Compound, Space group, System, Theory, Result
WNbSr2N5, Cmc21, absolute temperature 600 K, DFT-r2SCAN, κ_L along a 4.2 W/m-K; lattice contribution to the b-axis thermal conductivity 1.3 W/m-K; κ_lat (c axis) 1.5 W/m-K
FeTi2O5, C2/c, at 600 K, r2SCAN+U, lattice thermal conductivity κ_L 3.5 W/m-K; isotopically pure κ_ph 3.5 W/m-K; κ_ph with boundary scattering for 100 nm grains 3.1 W/m-K; thermal diffusivity α (lattice only) 0.98 mm²/s; C_V/V 3.55 MJ/(m³ K); heat-capacity-weighted anharmonic phonon linewidth as a percentage of frequency 6.8
FeLiGe2O6, C2/c, absolute temperature 300 K, r2SCAN+U, lattice thermal conductivity κ_L 6.0 W/m-K; isotopically pure κ_ph 6.0 W/m-K; κ_ph with boundary scattering for 100 nm grains 4.2 W/m-K; thermal diffusivity α (lattice only) 2.2 mm²/s; C_V/V 2.77 MJ/(m³ K); heat-capacity-weighted anharmonic phonon linewidth as a percentage of frequency 2.5
scheelite-type lutetium vanadate, -, absolute temperature 600 K, DFT-r2SCAN, lattice thermal conductivity κ_L 3.4 W/m-K; isotopically pure κ_ph 3.4 W/m-K; κ_ph with boundary scattering for 100 nm grains 2.8 W/m-K; thermal diffusivity α (lattice only) 1.0 mm²/s; C_V/V 3.34 MJ/(m³ K); heat-capacity-weighted anharmonic phonon linewidth as a percentage of frequency 3.8